bare monoclinic ZrO2(-111), surface O atom (bonded to 2 Zr, and to W of the adsorbate; 0.1 Å below the adsorbate-free surface's top heavy atom) beside the adsorbed product of the step WF5* → WF4* + F* (earlier: WF6 dissociates at its bond to F), coverage 0.75 per nm² | PBEsol ΔSCF on r2SCAN+rVV10 geometries (remark: its lab check passed, but had no case like this; the product may have lower forms) | core-level O 1s binding energy (from the vacuum level of the adsorbate-free surface, calibrated to one measured line) 536.46 eV | core-level O 1s binding-energy shift (relative to the substrate's own line) 1.12 eV
hydroxylated wurtzite ZnO(0001), with 5.6 bridging OH per nm², O atom (bonded to C, and to Zn of the surface; O-C 1.17 Å, O-surface Zn 2.27 Å) of intact adsorbed Mo(CO)6, coverage 0.92 per nm² | r2SCAN ΔSCF on r2SCAN+rVV10 geometries (remark: its lab check passed, but had no case like this; the slab has an unscreened polarization field; the slab's own field lowers the top's lines by roughly 0.2 eV against the substrate's; a bond of the surface opens) | core-level O 1s binding energy (from the vacuum level of the adsorbate-free surface, calibrated to one measured line) 536.13 eV | core-level O 1s binding-energy shift (relative to the substrate's own line) 2.86 eV | initial-state part of the O 1s shift (relative to the substrate's own line) 2.43 eV
dried a-SiO2 with strained, exposed Si atoms and 1.4 free OH groups per nm², surface O atom (bonded to 2 Si, and to Zr of the adsorbate; 0.6 Å below the adsorbate-free surface's top heavy atom) beside intact adsorbed Zr(NEtMe)4, coverage 0.69 per nm² | HSE06 ΔSCF on r2SCAN+rVV10 geometries (remark: its lab check passed, but had no case like this; one small patch, and a learned potential made the glass; the surface is metastable, as it has a lower form; at best metastable, as a reacted form is lower) | core-level O 1s binding energy (from the vacuum level of the adsorbate-free surface, calibrated to one measured line) 537.02 eV | core-level O 1s binding-energy shift (relative to the substrate's own line) -1.14 eV
pristine monoclinic HfO2(-111), surface O atom (bonded to 2 Hf, and to Br of the adsorbate; 0.1 Å above the adsorbate-free surface's top heavy atom) beside reacted Br2 (split into Br (on Hf) and Br (on O)), coverage 0.76 per nm² | PBEsol ΔSCF on r2SCAN+rVV10 geometries (remark: its lab check passed, but had no case like this; other products may be lower; less sure, as electrons probably drifted into a level that the hole pulls down) | core-level O 1s binding energy (from the vacuum level of the adsorbate-free surface, calibrated to one measured line) 537.11 eV | core-level O 1s binding-energy shift (relative to the substrate's own line) 1.46 eV